DFT results

r2SCAN meta-GGA predicts that a sheet of WMoS3Se (uniaxially strained in-plane by +2%, normal to a shortest lattice vector, remaining dimensions unchanged) (remark: doubtful) has an ionization potential of 5.99 eV. GGA-PBEsol gives NaCdBr3 [R-3] a conduction-band effective mass of 0.29 m0. HSEsol gives ordered Cd0.5Zn0.5Te [P-4m2] (+3% [110] uniaxial strain, lateral dimensions fixed) an onset of the high-absorption region (α ≥ 10/μm) of 2.700 eV, a R at 589 nm of 26.14 %, an index of refraction at 589 nm of 3.080, an extinction coefficient κ (λ = 589 nm) of 0.179, an index of refraction at 193 nm of 1.891 and an extinction coefficient κ (λ = 193 nm) of 2.324. CHGNet 0.3.0 (machine-learned potential) predicts that HfZrTi6Mn4 [I4/mmm] (at 5 GPa) has an average volume per atom of 15.1 Å³ per atom. r2SCAN meta-GGA gives Hf2FePdP2 [P-4m2] a bulk elastic modulus of 166 GPa. r²SCAN+rVV10 gives ordered AlP0.2Sb0.8 [R3m] (+1% isotropic strain within the (0001) plane) a direction-averaged hole mass m_h (harmonic mean) of 0.224 m0. r2SCAN meta-GGA gives Ni2Cu4Al [R3m] ((0001) plane strained biaxially by -2.4%, remaining dimensions unchanged) a magnetic moment per atom of 0.08 μB/atom. r2SCAN meta-GGA predicts that Ti2Ir2Zn [P4/mbm] (on the lattice of Hf2Ir2Zn) has a mean NN distance of 2.757 Å and an average nearest-neighbor distance at the 6-coordinate Ti site of 2.716 Å. GGA-PBEsol gives Ti3CrC4 [R-3m] a magnetic moment per atom of 0.02 μB/atom. GGA-PBEsol gives NiPtSi4 [P2_12_12] (at the lattice parameters of NiPtGe4) a bulk elastic modulus of 87 GPa. r²SCAN+D3(BJ) gives Hf2ZrNbS8 [P3m1] (uniaxial strain ε = +0.8% along [1-100]) a lattice parameter a of 3.594 Å, a cell parameter along the c axis of 23.37 Å, a calculated density of 5.092 g/cm^3, a mean NN distance of 2.526 Å, a smallest first-neighbour distance of zirconium of 2.543 Å and a longest Zr–neighbour distance in the first coordination sphere of 2.549 Å. SCAN predicts that ordered Sn0.6Si0.4 [R-3m] ((0001) plane strained biaxially by +2%, remaining dimensions unchanged) has a calculated band gap of 0.00 eV.